Computed values

With PBEsol + Boltzmann transport with a constant relaxation time, we obtain for BaPt (P63/mmc) (r2SCAN structure) (remark: the same calculation in r2SCAN missed its lab check on Hall coefficients for a constant mean free path; a component's sign depends on the scattering that is assumed) a weak-field ordinary Hall coefficient at 295 K with the magnetic field along the a axis of 26.7 ×10⁻¹⁰ m³/C, an ordinary Hall resistivity per unit field ρH/B at 295 K for weak B along c (negative for electron-like conduction) of 8.25 ×10⁻¹⁰ m³/C and an ordinary Hall coefficient R0 in the weak-field limit at 295 K, averaged over directions (negative for electron-like carriers) of 20.6 ×10⁻¹⁰ m³/C.

With r2SCAN+rVV10, we obtain for Mo(NtBu)2(NMe2)2 adsorbed on amorphous Si3N4 with 4.3 NH2 and 4.3 NH per nm² (coverage 0.43 per nm², intact) (remark: partly dissociated, with a bond stretched by over 18%; one small patch, and a learned potential made the glass; the surface is metastable, as it has a lower form; a bond of the surface opens) a substrate deformation energy E_def,sub of 2.68 eV, a ΔE_def of the adsorbate of 1.87 eV, an adsorbate-surface interaction energy E_int at the adsorbed geometry of -5.95 eV and an E_ads,nl (nonlocal dispersion part of the adsorption energy) of -0.86 eV.

Calculations on the reaction Mo(N(CH3)2)4* → Mo(CH3NCH2)(N(CH3)2)3* + H* on Mo(110) precovered with 4.6 NH per nm² (1.75 nm² cell) with rev-vdW-DF2 yield a stretched C-H bond length in the TS geometry (bond breaking) of 1.51 Å, an absolute value of the transition-state imaginary frequency, frozen slab of 1051 cm-1, a q_Bader(ads) at the TS of -0.95 e and a zero-point vibrational energy correction to the forward reaction barrier of -0.16 eV.

With rev-vdW-DF2, we obtain for the band of the O-H stretch of hydrogen-bonded OH bonded to Si (the higher in wavenumber of 2 such; one mode per cell) at the reacting site after the step O-SiH3* + H2O → O-SiH2(OH)* + H2 (earlier: SiH3(NiPr2) binds at O-H and loses NiPr2 as HNiPr2) on α-cristobalite SiO2(101) with 4.9 single silanols per nm² (1.6 nm² cell) (remark: the product may have lower forms) a d_avg of the bonds involved in the stretching mode of 0.984 Å.